First-principles data

Within r2SCAN, KVO3 (potassium metavanadate) (Cm, No. 8) is found to have a density of 3.42 g/cm³, an energy above competing phases of 72 meV/atom and a cohesive energy of 5.27 eV/atom. Experimentally, KVO3 (orthorhombic, Pbcm) has a density of 2.848 g/cm³ (calculated from measured cell, X-ray density).
AlSi4C4N (P3m1, No. 156) was studied in HSE06, where its calculated band gap equals 2.4 eV.
ZnCdTh2As2N2 (P4/nmm, No. 129) was studied in r2SCAN+rVV10, where its volume equals 19 Å³/atom.
Within r2SCAN, harmonic, NiAs-type magnesium selenide (P6_3/mmc, No. 194) is found to have a lowest optical phonon at Γ (negative if imaginary) by r2SCAN of 125 cm⁻¹, a highest phonon at Γ without the LO shift by r2SCAN of 374 cm⁻¹, a lowest phonon among the waves that double the cell (negative if imaginary) by r2SCAN of 70 cm⁻¹, a most imaginary phonon (negative, or 0 if there is none) by r2SCAN of 0 cm⁻¹, a top of the phonon spectrum by r2SCAN of 374 cm⁻¹ and a mean phonon frequency by r2SCAN of 174 cm⁻¹.